First-principles data

1. SiH₃SiH₂* → SiH₃* + SiH₂* on the Si-terminated TiSi(210) surface (b < c < a): rev-vdW-DF2 (remark: not checked against measurements) reaction energy (each species adsorbed separately) 0.28 eV
2. I atom elimination from TiI₂ upon gas-phase electron capture to leave the TiI⁻ anion: ωB97M-V//ωB97X-D3(BJ) (remark: not checked against measurements) thermochemical threshold energy at 0 K 2.21 eV
3. a shorted capacitor of polar (Pca21) Hf0.5Zr0.5O2 (111) between Rh(111) electrodes, 6 cation planes thick, ordered alloy, fcc Rh strained to fit the film, abrupt single-domain model, polarization counted from cubic fluorite, polarized from bottom to top, with one O vacancy just under cation plane 6 from the bottom (by its place in the cubic fluorite), on a site that is threefold in the bulk, one per 45 Å², neutral cell, planes counted from the interface that the polarization points away from: r²SCAN+rVV10 (remark: not checked against measurements) density of states at the Fermi level in cation plane 1 0.052 per eV per cation, density of states at the Fermi level in cation plane 2 0.0032 per eV per cation, density of states at the Fermi level in cation plane 3 0.00018 per eV per cation, density of states at the Fermi level in cation plane 4 0.00039 per eV per cation, density of states at the Fermi level in cation plane 5 0.0075 per eV per cation, density of states at the Fermi level in cation plane 6 0.094 per eV per cation
4. TiRuGe in Ima2, r2SCAN structure, axes c < a < b: r²SCAN+SOC product ρλ of resistivity and mean free path (constant mean free path, along a) 24.1 ×10⁻¹⁶ Ω m², product ρλ of resistivity and mean free path (constant mean free path, along b) 84.1 ×10⁻¹⁶ Ω m², product ρλ of resistivity and mean free path (constant mean free path, along c) 58.9 ×10⁻¹⁶ Ω m², product ρλ of resistivity and mean free path (constant mean free path, from the conductivity's mean over directions) 42.6 ×10⁻¹⁶ Ω m²
5. reduced-density amorphous InGaZnO₄ (ρ = 4.75 g cm⁻³), In atom (bonded to 4 O; 3.43 Å from the defect) at interstitial H (charge -1; as H on metal; nearest metals Ga at 1.7 Å, Zn at 1.8 Å, Ga at 3.1 Å, In at 3.4 Å and In at 3.5 Å): LAK on r²SCAN geometries (remark: such values missed their lab check, which had only other elements; a learned potential made the glass; usually not the lowest form at this charge) quadrupole coupling C_Q of ¹¹⁵In 260 MHz
6. polar orthorhombic (Pca21) ZrO2 with Sn on 3.12% of the cation sites, stress-free, one quasi-random Zr31SnO64 cell, lowest unconstrained path found for polarization reversal in 32 formula units: r2SCAN meta-GGA (remark: not checked against measurements) switching barrier 36.9 meV per formula unit
7. the reaction CH3N(C)CH3* → CH3N(C)CH2* + H* on Ru(0001): non-spin-polarized r²SCAN+rVV10//rev-vdW-DF2 (remark: the same calculation in rev-vdW-DF2 missed its lab check; these minima needn't be the lowest) forward barrier from the local minimum just before the transition state 0.831 eV, reverse barrier from the local minimum just after the transition state 0.598 eV
8. amorphous 1:1:4 indium-gallium-zinc oxide, In atom (bonded to 5 O; 3.62 Å from the defect) at interstitial H (charge -1; as a hydroxyl; nearest metals Zn at 2.3 Å, In at 2.6 Å, Ga at 2.7 Å, In at 2.8 Å and Ga at 2.8 Å): HSE06 on r²SCAN geometries (remark: such values missed their lab check, which had only other elements; a learned potential made the glass; it may ionize in a larger cell; metals trap two of the electrons, and in HSE06 such forms are almost never as stable as charge +1) quadrupole coupling C_Q of ¹¹⁵In 243 MHz